First-principles data

When B at a vacancy trap on the N sublattice of TaN [P-6m2] (B next to 6 Ta, including the vacancy's formation, B taken from α-rhombohedral B, removed N referred to the pure element) is calculated with r²SCAN+rVV10 on rescaled r²SCAN geometries (remark: not checked against measurements), the energy of solution ΔE_sol (ZPE not included) is 3.16 eV.
We ran HSE06 on r²SCAN geometries on an O atom (bonded to 1 In, 1 Ga and 2 Zn at 1.89 to 2.41 Å) in amorphous InGaZnO4 of low density (4.75 g/cm³) (defect-free, quenched sample 6) (remark: such values missed their lab check; a learned potential made the glass) and found that its ¹⁷O quadrupolar coupling constant C_Q is -2.91 MHz.
When Sn on Hf's site next to interstitial H in monoclinic HfO2 [P21/c] (charge -1, C1 symmetry, local vibrational mode: the 3rd highest of 3) is calculated with RPBE at r²SCAN's lattice, the mode frequency (harmonic) is 944 cm⁻¹.
When the surface reaction CH3F* → CH3* + F* on the Si-terminated MnP-type RhSi(011) surface (axes b < a < c) is calculated with r²SCAN+rVV10//rev-vdW-DF2 (remark: not checked against measurements), the ΔEr (each adsorbed species calculated separately) is -2.82 eV.
When the gas-phase dissociative ionization e⁻ + GeH(NMe2) → GeH⁺ + NMe2 + 2 e⁻ is calculated with B2GP-PLYP-D3(BJ)//ωB97X-D3(BJ) (remark: not checked against measurements), the thermodynamic threshold energy at 0 K is 11.13 eV.
We ran r²SCAN+rVV10 on Ru substituting for Sn (Ru_Sn) in α-SnO and found that its shortest Ru–O bond length, q = 0 is 2.03 angstrom and its off-center displacement of Ru (charge state 0) is 0.52 angstrom.
When CF2 adsorbed on the clean NiSi(010) surface, indexed in the Pnma setting with b shortest (coverage 0.89 per nm², intact) is calculated with r²SCAN+rVV10 (remark: the thin slab distorts; the surface is metastable, as it has a lower form; at best metastable, as a reacted form is lower in r2SCAN+rVV10; a bond of the surface opens), the min. d(C–Si), adsorbate C to surface Si is 1.99 angstrom and the largest C-F bond length change, adsorbed minus free molecule is 0.109 angstrom.
When AlHI2* dissociation to AlI2* + H* on the Al3Sc(111) surface exposing both Al and Sc is calculated with harmonic transition-state theory on r²SCAN+rVV10//rev-vdW-DF2 (remark: the same calculation in rev-vdW-DF2 missed its lab check on barriers), the log₁₀ of the forward rate constant kf (s⁻¹) at 200 °C is 10.7, the log₁₀ of the forward rate constant kf (s⁻¹) at 300 °C is 11.1, the log₁₀ of the forward rate constant kf (s⁻¹) at 400 °C is 11.4, the common logarithm of the rate constant of the back reaction in s⁻¹ per site, at 300 °C and unit coverages is 9.3 and the log10 of the reactive sticking probability at 300 °C is 0.0.
We ran LDA on the polar AbA BcB configuration of parallel bilayer WS2 (at -1% biaxial strain, sites lettered from the bottom, anions in capitals) (remark: not checked against measurements) and found that its vertical distance between the nearest atomic planes of adjacent layers is 2.954 angstrom, its dipole potential step (upper vacuum relative to lower vacuum) is -75.1 mV, its ω_shear (rigid layers) is 19.4 cm⁻¹, its interlayer breathing frequency ωLB in the rigid-layer model is 29.0 cm⁻¹, its VB splitting at K (top two bands) is 86 meV and its site-averaged interlayer electrostatic potential difference φ_upper − φ_lower is -73.0 mV.
When a polar o-phase (Pca21) Hf0.5Zr0.5O2 (100) film with 6 layers of metal ions and vacuum on both sides (polar axis c, Hf and Zr in alternate planes, 1×2 cell, bare, doped with 1 Si for Hf per 51 Å² cell, dopants in the second cation layer at the face with the lower vacuum level before doping) is calculated with PBEsol on r²SCAN+rVV10 geometries (remark: not checked against measurements; the doped film is only metastable), the silicon doping energy ΔE for film + SiO2 (α-cristobalite) → doped film + HfO2 (monoclinic) is 0.324 eV per Si and the Δ(ΔE_vac) on doping (higher minus lower vacuum-level face of the undoped film) is -0.06 eV.
When an In atom (neighbours O at 2.03, 2.06, 2.08 and 2.12 Å; nearest metal Zn at 3.11 Å; 2.55 Å from the defect) at an O vacancy (charge +1; the missing O was bonded to 1 In, 1 Ga and 1 Zn; nearest metals Ga at 1.9 Å, Zn at 2.3 Å, In at 2.5 Å, Ga at 3.2 Å and Zn at 3.2 Å) in a-In–Ga–Zn–O with cation ratio In:Ga:Zn = 1:2:1 is calculated with LAK on r²SCAN geometries (remark: not checked against measurements; a learned potential made the glass; the isotropic part lacks core polarization; this form is never the stable one in HSE06), the a_iso(¹¹⁵In) is 205 MHz, the smallest-magnitude eigenvalue of the In-115 hyperfine matrix is 200 MHz, the A_mid(¹¹⁵In) (hyperfine principal value of intermediate magnitude) is 201 MHz and the principal ¹¹⁵In hyperfine coupling constant of greatest magnitude is 215 MHz.
We ran r²SCAN on Cu at the coincidence interface of Ir(111) with N-terminated TiN(111) (one solute atom per 1.02 nm², matched at 16:13 surface cells, rotated by 13.9°, TiN strained by 0.8% and 0.8%) (remark: not checked against measurements; an idealized interface, with no sites tried inside the TiN) and found that its E_seg,FS (solute, bulk Ir substitutional site to Ir fracture surface, negative if bound) is -2.00 eV.
We ran RPBE//rev-vdW-DF2 on loss of a C atom from CC(CF3)O* to the Rh(111) surface, leaving CF3CO* + C* and found that its ETS − EIS, with the adsorbed reactant as initial state is 0.70 eV.
When the reaction Ge-O + HF → Ge-F + H-O of one molecule with one Ge-O bond in non-crystalline GeO2 (at one 1.76 Å bond picked as typical, with the attacked Ge bonded to O at 1.75, O at 1.76, O at 1.77 and O at 1.77 Å, and the leaving O to 2 Ge at an angle of 126° to the bond) is calculated with r²SCAN+rVV10 (remark: this method missed its lab check on reaction energies; a learned potential made the glass; the attacked bond doesn't fully break), the reaction Gibbs energy at 25 °C and 1 bar partial pressure of each gas is 0.28 eV, the reaction Gibbs energy at 400 °C and 1 bar partial pressure of each gas is 0.85 eV and the reaction Gibbs energy at 900 °C and 1 bar partial pressure of each gas is 1.58 eV.
We ran optB88-vdW//rev-vdW-DF2 on SiCl4 adsorbed on the silicon-terminated (112) face of tetragonal MoSi2 already covered with 7.3 nitrogen atoms per square nanometer (1.24 nm² cell) (remark: the same calculation in rev-vdW-DF2 missed its lab check on clean surfaces; the surface itself rearranges; the layer has a lower arrangement that the search missed; may include a further rebuilding of the surface) and found that its adsorption energy ΔE_ads (exothermic negative) is -0.65 eV and its weakening of adsorption relative to the clean surface (positive if weaker) is -0.14 eV.
When Hf_W + H adatom pair in a suspended 2H-WSe2 monolayer is calculated with rev-vdW-DF2 (remark: the same atoms are lower as another defect; not checked against measurements), the pairing energy (positive means attraction) for neutral defects is 1.49 eV.
When one CH4 molecule in OSG (SiCOH) with one methyl group per three Si atoms (modeled as Si30C10O55H30) (at one cell's lowest site, centred 2.52 Å from the nearest atom of the undisturbed glass, closest contact H to H 2.38 Å, at rest) is calculated with r²SCAN+rVV10 (remark: the glass is a bond-switching model), the highest harmonic frequency of the guest (host atoms fixed) is 3140 cm⁻¹, the 2nd highest harmonic vibrational wavenumber of the guest in the rigid glass is 3130 cm⁻¹, the 3rd largest harmonic wavenumber of the guest species with the host immobilized is 3120 cm⁻¹, the 4th highest harmonic frequency of the guest (host atoms fixed) is 3010 cm⁻¹, the 5th highest harmonic frequency of the guest (host atoms fixed) is 1540 cm⁻¹ and the 6th highest harmonic frequency of the guest (host atoms fixed) is 1540 cm⁻¹.
When the etch step *Ti + *OH + HF(g) + NH3(g) → *Ti-F + H2O(g) + NH3(g) (HF turning OH into H2O, with NH3 as the proton's relay) on hydroxylated anatase TiO2(001), with 4.7 terminal OH per nm² (1.28 nm² cell) is calculated with transition-state theory on ωB97M-V//r²SCAN+rVV10 (remark: not checked against measurements; a barrierless path may exist; a higher saddle may lie on the way; the products lie above the transition state; the saddle covers only a later part of the step), the log₁₀ k at 25 °C (k in s⁻¹, from the initial state) is 11.5.
We ran r²SCAN+rVV10 with PBEsol's Born charges and ε∞ on perovskite CaTiO3 with 1 V_Ca + 1 V_O per 8 f.u. (lowest arrangement found, stress-free, space group P1, pseudocubic axes a ≤ b ≤ c, single domain at 0 K and fixed strain) (remark: this method missed its lab check; functionals disagree over twofold along one direction; functionals give different space groups; the cell is polar, so this may be a frozen ferroelectric's response; r2SCAN+rVV10 overestimates undoped CaTiO3's permittivity) and found that its isotropic average of the static dielectric tensor is 78.8, its static relative permittivity along the a axis is 70.2, its static relative permittivity along the b axis is 46.7 and its static permittivity εc is 120.
We ran HSE06-D3(BJ)//r²SCAN+rVV10 on the reaction [C4H9O3P]H* + HfCl4 → [C4H9O3P]HfCl3* + HCl at a full inhibitor layer of butylphosphonic acid (bound by BuPO3H2 + OH* → PC4H10O3* + H2O; 5.6 per nm²) on OH-covered Cu2O(100) (5.6 bridging OH per nm²), a model for native Cu oxide (1.43 nm² cell) (remark: not checked against measurements; from a constrained structure, not a true saddle) and found that its TS energy relative to separated reactants is 4.13 eV and its transition-state energy relative to the adsorbed state is 4.50 eV.
When wz-GaN:Li,P with 8.33% Li and 8.33% P as percentages of all cation sites (stress-free, one quasi-random Ga40Li4P4N48 cell) is calculated with r²SCAN+rVV10 (remark: not checked against measurements), the a is 3.158 angstrom and the cell length c is 5.152 angstrom.
When polar Pca2₁ ZrO2 with cation-site fractions of 12.5% Lu and 12.5% Nb (stress-free, one quasi-random Zr24Lu4Nb4O64 cell) is calculated with LDA, the average clamped static dielectric constant is 25.6, the εa at fixed strain (static, long axis) is 22.4, the κ along b (static, fixed strain) is 28.1 and the clamped static relative permittivity along the polar axis c is 26.2.
When the reaction CH3CH2CH* → CH3CH2C* + H* on Co(0001) is calculated with harmonic transition-state theory on optB88-vdW//rev-vdW-DF2 (remark: the same calculation in rev-vdW-DF2 missed its lab check on barriers), the log₁₀ of the forward rate constant kf (s⁻¹) at 200 °C is 12.7, the log₁₀ of the forward rate constant kf (s⁻¹) at 300 °C is 12.8, the log₁₀ of the forward rate constant kf (s⁻¹) at 400 °C is 12.8 and the common logarithm of the rate constant of the back reaction in s⁻¹ per site, at 300 °C and unit coverages is 7.2.
When one impact of a neutral 14.3 eV Xe atom on adsorbate-free Pt(111) (incident at 45° from the normal, on a line that passes 0.89 Å from Pt at the top and 1.11 Å from Pt at the top, slab at 0 K, depths below the host's highest atom, negative above it) is calculated with r²SCAN molecular dynamics (remark: one trajectory, not a mean), the increase in potential energy at t = 1.3 fs is -0.06 eV, the increase in potential energy at t = 16.5 fs is -0.10 eV, the increase in potential energy at t = 30.6 fs is -0.12 eV, the increase in potential energy at t = 44.8 fs is 0.00 eV, the increase in potential energy at t = 59 fs is 0.45 eV and the increase in potential energy at t = 73.7 fs is 2.61 eV.